- IKPTi (R3m): MACE-MPA-0 (machine-learned potential) lowest Γ-point phonon frequency excluding acoustic modes (imaginary reported as negative) 67.93 cm⁻¹